Simulation summary

| Compound | Space group | Theory | Remark | E_form [eV/atom] |
|---|---|---|---|---|
| orthorhombic Cd3SSeTe | Imm2, #44 | MACE-MPA-0 (machine-learned potential) | - | -0.57 |
| monoclinic ordered YSc1.5In0.5N3 | C2/m, #12 | PET-OMAD-S+D3(BJ) (machine-learned potential) | - | -1.73 |
| GdPtHgCd | F-43m | DFT (r2SCAN) | doubtful: it includes the strain energy of another functional's geometry | -0.61 |
| double perovskite Cs2AgAsCl6 | Fm-3m | DFT-PBEsol | doubtful: it includes the strain energy of another functional's geometry | -1.26 |
| MoSSe | P-6m2 | DFT (r2SCAN) | doubtful: it includes the strain energy of another functional's geometry | -0.85 |
| Cd2AsCl | R3m | PET-OMat-S (machine-learned potential) | - | -0.46 |
| Ba2TiSnO6 | Pmm2 | MACE-MPA-0 (machine-learned potential) | - | -2.77 |
| cubic La2NiTiO6 | Fm-3m, #225 | DFT-PBE | not the ground state; doubtful: it includes the strain energy of another functional's geometry | -2.77 |
| trigonal BaAlSiH | P3m1, #156 | rVV10 | - | -0.49 |
| InGa2As2P | P3m1 | DFT-PBEsol | - | -0.24 |
| orthorhombic NbW2RuO8 | Cmmm, #65 | DFT (r2SCAN) | doubtful: it includes the strain energy of another functional's geometry | -2.09 |
| tetragonal PdCd2 | I4/mcm, #140 | DFT (r2SCAN) | doubtful: it includes the strain energy of another functional's geometry | -0.28 |